When 1T-TiTe2 (P-3m1) is calculated with optB86b-vdW, the formation energy is -0.71 eV/atom. Experimentally, it has a formation enthalpy of -50.9 kcal/mol.

We ran r2SCAN on CdIrF6 (R-3, #148) and found that its formation energy is -1.98 eV/atom.

We ran r2SCAN+rVV10 on As2Te2S (R-3m, #166) and found that its formation energy is -0.04 eV/atom.

We ran r2SCAN on CuIn3Se5 (P1, #1) and found that its formation energy is -0.63 eV/atom.

We ran r2SCAN+rVV10 on Ba3Sn2 (P4/mbm, #127) and found that its formation energy is -0.73 eV/atom.

We ran r2SCAN+rVV10 on Cs2HgAsBr6 (Fm-3m, #225) and found that its formation energy is -1.12 eV/atom.

We ran r2SCAN on Mg3Au2 (I4/mmm) and found that its formation energy is -0.52 eV/atom.

When L12 trinickel aluminide (spin-paired calculation) is calculated with r2SCAN, the formation energy is -0.40 eV/atom. As measured, Ni3Al (L1_2, Pm-3m) has a formation enthalpy of -37.5 kcal/mol.

We ran r2SCAN+rVV10 on Pr2CF2 (P-3m1, #164) and found that its formation energy is -2.53 eV/atom.

When ordered Hf0.25Zr0.75O2 (P-1, #2) is calculated with r2SCAN, the formation energy is -3.76 eV/atom.

We ran r2SCAN on 9R-barium manganite (R-3m, #166) and found that its formation energy is -2.62 eV/atom.

When Hf2NbTe2 (I4/mmm, #139) is calculated with optB86b-vdW, the formation energy is -0.58 eV/atom.